Q: What does LAK give for interstitial Cl in a-HfO2/a-SiO2 with 1.7 per nm² of excess O, between TiN(001) electrodes (2.3 Å from the electrode's outer plane at interface 1 (with the amorphous HfO2), 8.6×10¹³ per cm²) (remark: one site in one model; the defect moves or rebonds away from this site)?
A: The number of electrons the electrode gains from the defect, from Bader analysis is -0.50 and the net atomic charge of Cl from Bader analysis is -0.75 e.

Q: What does DFT (r2SCAN) give for Ge replacing Al in the Mo(110) / a-Al2O3 / Mo(110) stack with 6.2 O atoms per nm² in excess (2.4 Å from the outermost electrode plane at interface 1, site bonded to 5 O, 8.9×10¹³ cm⁻²) (remark: one site in one model)?
A: The number of electrons the electrode gains from the defect, from Bader analysis is -0.25, the shortest interatomic distance from the Ge atom to a bonded neighbor, O is 1.840 Å and the net atomic charge of Ge from Bader analysis is 1.48 e.

Q: What does DFT (r2SCAN) give for N_O in the Mo(110)/m-HfO2(010)/Mo(110) stack (interface #1, 4.4 Å from the electrode's outermost atomic layer, in the monoclinic phase of HfO2, CN = 3 (Hf), 9.4×10¹³/cm²) (remark: one site in one model)?
A: The number of electrons the electrode gains from the defect, from Bader analysis is -0.25, the net atomic charge of N from Bader analysis is -1.65 e and the shortest interatomic distance from the N atom to a bonded neighbor, Hf is 1.970 Å.